{"compound": "Cu2La2O5", "space_group": "#55", "system": "Gd_{La} defect, 1 in 8", "method": "PET-OMat-S (machine-learned potential)", "substitution energy [eV]": 0.24}
{"compound": "Ca3PdGa3Ge2", "space_group": "P31m", "system": "Al substituting for Ge, 1 in 6", "method": "DFT (PBEsol)", "substitution energy [eV]": 1.13}
{"compound": "AlNO2Zn2", "space_group": "#36", "system": "Pb_{Al} defect, 1 in 6", "method": "DFT (PBEsol)", "substitution energy [eV]": 6.07}
{"compound": "Ag2CdS2Se2Si", "space_group": "#5", "system": "Mg_{Ag} defect, 1 in 8", "method": "r²SCAN+D3(BJ)-ATM", "substitution energy [eV]": -1.03}